{"formula": "Hf₃Cu₄Ge₂", "sg": "P6̄2m", "case": "ε_[112̄0] = +2.4%, uniaxial", "xc": "DFT (LDA)", "density of electronic states g(E) within roughly 0.2 eV on either side of the Fermi level [states/eV per atom]": 0.345, "E_strained − E_unstrained [meV per atom]": 4.764, "uniaxial stress σ (positive in tension) [GPa]": 4.102}
{"formula": "LiBaB₃S₆", "sg": "Cc", "case": "+3% biaxial strain parallel to (001)", "xc": "DFT-PBE", "first-shell B bond distance (max.) [Å]": 1.840, "strain component in the direction normal to (001) [%]": -3.287}
{"formula": "NiIn₂O₄", "sg": "I4/mmm", "xc": "DFT-HSE06", "maximum local spin moment [Bohr magnetons]": 1.586}
{"formula": "InGaPSb", "sg": "Pmm2", "xc": "DFT-PBEsol", "Θ_D (elastic) [K]": 266.0}
{"formula": "Tm₂Fe₁₅Ga₂C₃", "sg": "R3̄m", "xc": "DFT-PBE", "remark": "4f levels left out", "calculated gap between occupied and unoccupied bands at the sampled k-points (may overestimate the band gap, reported as 0 below 0.1 eV) [eV]": 0.00}
{"formula": "LaBiScAlO₆", "sg": "I4̄", "xc": "DFT-PBEsol", "effective mass of electrons [m0]": 0.37}
{"formula": "MgZn₃O₄", "sg": "Cm", "xc": "rigid-ion Morse (force field)", "softest optical mode frequency at q = 0 (negative if unstable) [cm⁻¹]": 116.5}
{"formula": "BaPbSr₂Hf₄O₁₂", "sg": "I4/mmm", "xc": "DFT-PBE", "remark": "doubtful", "m_h* (harmonic average over directions) [m0]": 1.433}